First-principles data

Within RPBE on r2SCAN+rVV10 geometries, a shorted capacitor of polar (Pca21) Hf0.5Zr0.5O2 (111) between Pt(111) electrodes (6 cation planes thick, ordered alloy, fcc Pt strained to fit the film, abrupt single-domain model, polarization counted from cubic fluorite, with La in place of all the outermost cations and 1/2 O removed for each outermost cation at its top interface, polarized toward the top interface) (remark: the same calculation in HSE06 missed its lab check; an electrode reconstructed) is found to have a Schottky barrier for electrons Φ_Bn (P away from the contact) of 2.19 eV, an electron injection barrier at the electrode to which the polarization points of 2.72 eV, a hole barrier Φ_h at the interface with negative bound polarization charge of 1.90 eV and a Φ_p (P pointing toward the interface) of 1.37 eV.
Within optB88-vdW//rev-vdW-DF2, SiH2Cl2* → SiH2Cl* + Cl* on Co/Si-terminated CoSi(100) with 0.6 iPr-dad per nm² (1.56 nm² cell, iPr-dad: 1,4-diisopropyl-1,4-diazabutadiene) (remark: the same calculation in rev-vdW-DF2 missed its lab check on clean surfaces' barriers; the barrier may be far too high, as the path may not begin at the reactant's lowest pose) is found to have a reverse barrier referenced to the products adsorbed separately of 0.61 eV and a transition-state energy relative to the gas-phase reactant of -1.42 eV.
Within r2SCAN meta-GGA, a vacant O site near the interface of orthorhombic-phase HfO2(100) on amorphous SiO2 (5.7 Å into the orthorhombic HfO2 from interface 2, at a site bonded to 3 Hf) (remark: one site in one model; a nearby site is lower; a lower state of another sort isn't counted; the same calculation in HSE06 missed its lab check) is found to have a (+2/+1) charge transition level above the VBM of orthorhombic HfO2 of 2.87 eV.
Zn-substituted Pbca Hf0.5Zr0.5O2 (antipolar orthorhombic), Zn/(all cations) = 3.12%, compensating O vacancy site fraction = 1.56% (clamped to the polar phase's (111) plane at +2% biaxial strain, in its own lowest orientation, one quasi-random Zr16Hf15ZnO63 cell) was studied in DFT-LDA (remark: not checked against measurements), where its energy difference from the polar Pca2_1 film, E − E_film(Pca2_1) equals 0.3 meV per formula unit.
Ga-site Sn neighboring a F interstitial in GaN (gallium(III) nitride) (charge +1, spin 1/2, about C1 symmetry, nucleus: Ga with 4 N at 1.95 to 1.96 Å, 2.68 Å from the atom with the most spin) was studied in DD-PBE0 on HSE06 geometries (remark: the isotropic part lacks core polarization), where its gallium-69 contact hyperfine constant equals -25.2 MHz and its b(⁶⁹Ga) (axial hf term, A∥ = a + 2b) equals 0.75 MHz.
B at the Σ17 (530)[001] symmetric tilt grain boundary in bcc W (interstitial, 1.14 solute atoms per nm²) was studied in LAK + Landauer transport (remark: the same calculation in r2SCAN missed its lab check on pure metals' clean boundaries; may not be converged), where its excess specific resistance relative to the clean boundary equals -0.16 fΩ m², its specific resistance equals 1.61 fΩ m², its mean reflection coefficient for electrons equals 54.2 % and its Landauer conductance per unit area equals 0.3364 ×10¹⁵ S/m².
the reaction AlH3(N(CH3)3)* → AlH2(N(CH3)3)* + H* on Al-terminated RuAl(100) precovered with 5.6 Cl per nm² (1.07 nm² cell) was studied in rev-vdW-DF2 (remark: the search may have missed a lower arrangement of the layer), where its stretched Al-H bond length in the TS geometry (bond breaking) equals 2.51 Å, its imaginary frequency of the transition state (magnitude, rigid slab) equals 614 1/cm, its transition-state net Bader charge of the adsorbate equals 0.03 e and its ΔE_ZPE‡ for the forward reaction equals 0.00 eV.
the reaction SiI4* → SiI3* + I* on Si-terminated ZrSi2(021) (axes c < a < b) was studied in harmonic transition-state theory on RPBE//rev-vdW-DF2 (remark: it probably has a faster way to split), where its lg(k_fwd/s⁻¹) at 200 °C equals 11.0 and its base-10 logarithm of the per-site reverse rate constant in s⁻¹ at 300 °C and unit coverages equals 1.1.
Within harmonic transition-state theory on rev-vdW-DF2, the reaction Ru(C6H6)(tmm)* → Ru(cyclo[CCHCHCHCHCH])(tmm)* + H* on Ru(0001) precovered with 10.1 H per nm² (1.59 nm² cell, tmm: trimethylenemethane) (remark: this method missed its lab check on clean surfaces' barriers; the barrier may be too high, as the path starts above the reactants' lowest state; the search may have missed a lower arrangement of the layer; any barrier to entering the layer is left out; may be too fast, as any rise to the separated fragments isn't counted) is found to have a log10(s_r) at 300 °C, with s_r the reactive sticking coefficient without blocking by the layer of 0.0.
CH3C(CH2)CH3* dissociation to CH3C(CH)CH3* + H* at the (111) surface of nickel was studied in optB88-vdW//rev-vdW-DF2 (remark: not checked against measurements), where its reaction energy with each species adsorbed separately equals 0.04 eV.
An ordered monolayer of the alkene C9H10 (Si-H* + R-CH=CH2 → Si-CH2CH2R*, R = benzyl) on Si(111), with one H on each top Si atom (5.21 molecules per nm², 2 per cell) was studied in rev-vdW-DF2, where its average number of molecule–surface bonds equals 1 per molecule and its average adsorbate–substrate bond length d(C–Si) equals 1.92 Å.
In-site Mg neighboring a F interstitial in c-indium(III) oxide (charge -1, spin 1/2, on the In site with 6 O at a mean 2.18 Å, about C1 symmetry, nucleus: Mg with 6 O at 2.01 to 2.20 Å, part of the defect, 2.01 Å from the atom with the most spin) was studied in HSE06 hybrid DFT (remark: a lower, rearranged state exists; the isotropic part lacks core polarization), where its A_iso(²⁵Mg) equals 3.32 MHz and its b(²⁵Mg) = (A∥ − a)/2 equals -0.36 MHz.
Be-site Re in alpha-beryllia was studied in r2SCAN with HSE06 band edges, where its zero-phonon line energy E_ZPL for capture of a hole by the defect with charge 0 equals 5.36 eV, its Franck–Condon shift for hole capture at charge 0 equals 1.20 eV, its mean phonon energy ħω for hole capture at q = 0 equals 98 meV, its lower-bound Huang-Rhys factor for capture of a hole by the defect with charge 0 equals 12.2, its classical hole capture barrier (q = 0) equals 3.59 eV and its free-to-bound emission linewidth at room temperature (hole capture in charge state 0) equals 0.83 eV.
Zr(cyclo[C(CH2)CHCHCHCH]) adsorbed on Al-terminated D023-ZrAl3(110) was studied in RPBE//rev-vdW-DF2 (remark: the same calculation in rev-vdW-DF2 missed its lab check), where its E_f [reference phases: Zr(s), CH4(g), H2(g)] equals 5.78 eV.
Within r2SCAN meta-GGA, a B interstitial in zircon-type ZrSiO4 (remark: the spin is unsure; a lower state may be missing) is found to have a N_unpaired (q = +3) of 0.0, a N_unpaired (q = +1) of 0.0, a N_unpaired (q = -1) of 0.0, a N_unpaired (q = -2) of 1, a N_unpaired (q = -3) of 0.0 and a B local moment for q = -2 (PAW sphere) of 0.24 μ_B.
Within rev-vdW-DF2, the band of the Si-O stretch of OH bonded to Si (mixed with the bend of OH bonded to Si; the lower in wavenumber of 2 such; 2 modes per cell) at the reacting site after the step O-H* + SiMe3(OEt) → O-SiMe2(OEt)* + CH4 on Q³ α-cristobalite SiO2(101) surface (4.9 SiOH nm⁻²) (1.6 nm² cell) (remark: the product may have lower forms) is found to have a mean bond distance of the stretching bonds of 1.638 Å.
One impact of a neutral 25 eV Kr atom on Cu(111) without adsorbates (incident along the normal, aimed at a point 0.1 Å from the highest Cu atom, on a line that passes 0.10 Å from Cu at the top and 1.36 Å from Cu 2.1 Å below the top, slab at 0 K, at the moment of the greatest force on the projectile) was studied in r2SCAN+rVV10 on r2SCAN geometries (remark: not checked against measurements; one trajectory, not a mean), where its potential energy relative to the slab at rest and the projectile at infinity equals 11.96 eV.
Within HSE06-D3(BJ)//r2SCAN+rVV10, the etch step (*N)2(*NH)SiF + HF(g) + HF(g) → (*N)2SiF2 + *NH2 + HF(g) (HF breaking the Si-N back bond (to *NH), with a second HF as the proton's relay) on a-Si3N4 surface model with 4.3 NH2 sites and 4.3 NH sites per nm² (at the Si that starts bonded to F at 1.61, N at 1.70, N at 1.78 and N at 1.82 Å, whose 1.70 Å bond breaks, 1.16 nm² cell) (remark: one patch of a glass that a learned potential made; one site of one small amorphous model; the surface is metastable, as it has a lower form) is found to have a calculated band gap of the thin slab before the reaction step, including surface states of 4.55 eV, an E_HOMO (slab, before reaction, vs. vacuum) of -5.40 eV and a LUMO level of the slab before the etch step (E_vac = 0) of -0.85 eV.
P-for-Al substitution at the Al3Sc(111)‖3C-SiC(111) (Si-terminated) coincidence interface (substituting for Al 3.6 Å from the interface plane, one solute atom per 1.16 nm², matched at 4:13 surface cells, rotated by 13.9°, SiC strained by 4.1% and 4.1%) was studied in r2SCAN meta-GGA (remark: not checked against measurements; an idealized interface, with no sites tried inside the SiC), where its E_seg relative to a substitutional site in bulk Al3Sc (negative if bound) equals -0.29 eV.
gaseous HfCl4(NCMe) (name: (acetonitrile)tetrachlorohafnium) was studied in B2GP-PLYP-D3(BJ)//ωB97X-D3(BJ) (remark: not checked against measurements), where its vertical electron detachment energy of the rearranged anion equals 3.47 eV.
Within TASK, carbon substituting for oxygen near the interface of amorphous SiO2 on amorphous InGaZnO4, model 2 (3.4 Å into the amorphous InGaZnO4 from interface 2) (remark: one site in one model; the glass itself may hold the carrier; includes a wider rearrangement of the stack; its depth differs with its charge; the same calculation in HSE06 missed its lab check) is found to have a defect level (+4/-2) above E_V of a-InGaZnO4 of 1.85 eV.
Within PBEsol on rescaled r2SCAN geometries, a single C atom inserted into amorphous Ti35Al15N50 (in one cell, at the highest saddle of the easiest endless path, with nearby atoms N 1.41, N 1.41, Ti 2.08, Ti 2.24, Ti 2.51 Å away, without zero-point energy) (remark: not checked against measurements; the glass itself settled at a saddle, which makes this unsure; a most stable site has a host atom moved to another place, and a lower one may have been missed; for H in metallic glasses such barriers are mostly above the measured ones; a learned potential made the glass) is found to have a diffusion barrier of 2.64 eV.
polar orthorhombic (Pca21) ZrO2 with Sr on 6.25% of the cation sites and compensating vacancies on 3.12% of the O sites (clamped to the polar phase's (001) plane at +2% biaxial strain, in its own lowest orientation, one quasi-random Zr30Sr2O62 cell) was studied in HSE06 on r2SCAN+rVV10 geometries (remark: not checked against measurements), where its energy difference from the polar Pca2_1 film, E − E_film(Pca2_1) equals -17.4 meV per formula unit.
Within PBEsol on HSE06 geometries, O-site C neighboring O-site Cl in monoclinic gallium(III) oxide (charge 0, spin 1/2, on the O site with 3 Ga at a mean 1.91 Å and the O site with 4 Ga at a mean 2.01 Å, about Cs symmetry) (remark: this charge is never the stable one) is found to have a total net spin on carbon atoms of 0.60 electrons, a total net spin on chlorine atoms of 0.01 electrons, a total net spin on gallium atoms of 0.11 electrons and a total net spin on oxygen atoms of 0.27 electrons.
Within PBEsol on HSE06 geometries, Al-site Ga neighboring Al-site Ge in α-aluminum oxide [R-3c] (charge 0, spin 1/2, about C3 symmetry, nucleus: Al with 6 O at 1.84 to 1.98 Å, 3.59 Å from the atom with the most spin, mean of 3 alike) (remark: this charge is never the stable one) is found to have an aluminum-27 nuclear quadrupole coupling eQV_zz/h of 2.26 MHz and a ∫(ρ↑ − ρ↓) dV over the atom's Voronoi cell of 0.003 electrons.
Within HSE06 hybrid DFT, Sn-site Mo in rutile stannic oxide (in its lowest form at each charge) (remark: the supercell may bias an open shell's anisotropy; not checked against measurements) is found to have a hydrostatic strain-induced shift in formation energy for charge state q = +1 at ΔV/V = -1.5%, with E_F at the valence band maximum of -87 meV, a hydrostatic strain-induced shift in formation energy for charge state q = +1 at ΔV/V = +1.5%, with E_F at the valence band maximum of 83 meV, a formation enthalpy change of the defect in charge state +1 with -2% equibiaxial strain in the (001) plane, Fermi energy at the valence-band edge of -200 meV, a formation enthalpy change of the defect in charge state +1 with +2% equibiaxial strain in the (001) plane, Fermi energy at the valence-band edge of 165 meV, a formation energy relative to the unstrained crystal at -1% strain under [100] uniaxial stress, charge +1, Fermi energy at the valence band edge of -21 meV and a formation energy relative to the unstrained crystal at +1% strain under [100] uniaxial stress, charge +1, Fermi energy at the valence band edge of 17 meV.
Within r2SCAN+rVV10, a C atom (in C10H9Co2O4; bonded to 3 H and C; one of 3 alike) of reacted dicobalt hexacarbonyl tert-butylacetylene (split into C10H9Co2O4 (on Ir), 2 × CO (on Ir) and H (on Ir)) on uncovered (111) face of iridium (coverage 0.63 per nm²) (remark: other products may be lower) is found to have an internuclear distance of the carbon-hydrogen bond of 1.09 Å, a C–C bond length of 1.54 Å and a vertical position with respect to the top non-H surface atom prior to adsorption of 4.0 Å.
Within rev-vdW-DF2, an ordered monolayer of the thiol C10H5F17S (R-SH → RS* + H*, R = 1H,1H,2H,2H-perfluorodecyl, H* on a surface anion) on bare tetragonal SrTiO3(001), TiO2-ended (remark: this kind of calculation missed its lab check) is found to have an energetically most favorable coverage on a per-molecule basis (out of 1.65, 2.2 and 3.3) of 1.65 molecules/nm².
Within r2SCAN meta-GGA, a single Cl atom inserted into amorphous Ta50N32O18 (in one cell, at the highest saddle of the easiest endless path, with nearby atoms Ta 2.32, Ta 2.43, N 2.53, N 2.54, Ta 2.68, Ta 2.78 Å away, without zero-point energy) (remark: not checked against measurements; a most stable site has a host atom moved to another place, and a lower one may have been missed; for H in metallic glasses such barriers are mostly above the measured ones; a learned potential made the glass) is found to have a diffusion barrier of 4.66 eV.
Within r2SCAN meta-GGA, an extra B atom in amorphous Ta50N32O18 (relaxed from the largest voids, mean over sites) (remark: not checked against measurements; a learned potential made the glass; the glass settled further at some sites) is found to have a dissolution energy relative to bulk B of 0.16 eV.
Sr on Hf's site next to Ti on Hf's site in HfO2 [Pca21] (in its lowest form at each charge) was studied in r2SCAN meta-GGA (remark: the pair may not be bound; its two charges lie on unlike sites or axes; not checked against measurements), where its trap level E_t − E_v (2−/3−) equals 3.68 eV, its pressure coefficient of ε(-2/-3) − E_V equals 24 meV/GPa and its d[E_C − ε(-2/-3)]/dP equals -13 meV/GPa.
Within ωB97M-V//r2SCAN+rVV10, the ligand transfer F* + GaCl3 → Cl* + GaFCl2, which hands Cl to a top Mg atom (originally bonded to 5 F) on MgF2(110) facet (1.58 nm² cell) (remark: not checked against measurements) is found to have an adsorption energy of the unreacted molecule (negative = exothermic) of -1.77 eV.